| formula | space group | system | functional | remark | result |
|---|---|---|---|---|---|
| TaN | Fm3̄m | unsupported 0.78-nm-thick nanosheet with (110) faces, made, 5 atomic layers, 300 K, current along [001] | RPBE on rescaled r2SCAN geometries | not checked against measurements | ballistic conductance per width (Fermi level shifted by -0.2 eV) 9.15 G₀/nm; ballistic conductance per width (Fermi level shifted by -0.1 eV) 8.47 G₀/nm; ballistic conductance per width (Fermi level shifted by +0.1 eV) 7.58 G₀/nm; ballistic conductance per width (Fermi level shifted by +0.2 eV) 7.52 G₀/nm |
| aqueous oxidation of the Si-Ge bond of Si(OH)2-Ge on an edge of a ten-atom cage cut from silicon and capped with H, as on a (100) face, with Si elsewhere (a cluster model of SiGe) by peracetic acid | - | 3 further explicit waters, etchant at 1 mol/L, multistep oxidation | LC-ωPBE-D3(BJ)/SMD//B3LYP-D4 | this method missed its lab check; ωB97M-V's barriers for Ge and SiGe are far above those from measured etch rates | Gibbs energy barrier at 25 °C (largest rise from the reactants or any minimum reached first) 85.7 kJ/mol; log10 of the Eyring rate per bond in s⁻¹ (25 °C, 1 mol/L of etchant) -2.2 |
| a-InGaZnO₄ terminated by OH at an areal density of 6.9 nm⁻² | - | band of the bend of OH bonded to Ga and In (one mode per cell) at the reacting site after the step O-H* + O-SiH2(NHtBu)* → (O)2SiH2* + tBuNH2 (earlier: SiH2(NHtBu)2 binds at O-H and loses NHtBu as tBuNH2), 1.2 nm² cell | r2SCAN+rVV10 | one small patch, and a learned potential made the glass; the product may have lower forms | share of the named motion in the band 71 % |
| anatase TiO₂ co-doped with 1 In on Ti and 1 F on O sites per 16 formula units | - | lowest arrangement found, stress-free, space group Pmm2, the ideal anatase cell's axes a ≤ b, single domain at 0 K and fixed strain | DFT-LDA | the same calculation in r2SCAN+rVV10 missed its lab check; functionals disagree over twofold along one direction | mean static permittivity 47.0; static permittivity along a 45.6; static permittivity along b 70.2; static permittivity along c 25.3 |
| monoclinic HfO₂ | P2₁/c | W_Hf-Ca_Hf pair, charge -1, spin 1/2, about C1 symmetry, nucleus: O with 1 W at 1.90 Å, 1 Hf at 2.07 Å and 1 Ca at 2.38 Å, 1.9 Å from the atom with the most spin | r2SCAN on HSE06 geometries | in a test radical the isotropic part was over 25% off the all-electron value | isotropic ¹⁷O hyperfine coupling a -3.68 MHz; axial ¹⁷O hyperfine coupling b (A∥ = a + 2b) -9.00 MHz |
| diamond (C) | - | point defect W_C, charge -1, spin 1/2, about D2d symmetry, nucleus: C with 4 C at 1.50 to 1.56 Å, 2.6 Å from the atom with the most spin, mean of 8 alike | HSE06 hybrid DFT | - | principal ¹³C hyperfine value (smallest in size) 10.1 MHz; principal ¹³C hyperfine value (middle in size) 10.6 MHz; principal ¹³C hyperfine value (largest in size) 14.2 MHz; core-polarization part of the isotropic ¹³C hyperfine coupling -0.57 MHz |
| amorphous Ga-Zn oxide (Ga:Zn = 5:1) | - | Ga atom (bonded to 4 O; 2.74 Å from the defect) at interstitial H (charge +1; as a hydroxyl; nearest metals Ga at 2.4 Å, Ga at 2.5 Å, Ga at 2.7 Å, Ga at 3.1 Å and Ga at 3.4 Å) | r2SCAN meta-GGA | such values missed their lab check; a learned potential made the glass; includes a lasting rearrangement of the glass; the sign means little, as η is near 1 | quadrupole coupling C_Q of ⁷¹Ga -15.7 MHz; field-gradient asymmetry η 0.94 |
| Si vacancy with added 3 H near the interface of SiO2 on 4H-SiC(11-20) | - | 2.3 Å into the 4H-SiC from interface 1 | HISS | one site in one model; not checked against measurements | binding energy (positive if bound) relative to 3 free H atoms (Fermi level at the CBM of 4H-SiC) 11.71 eV |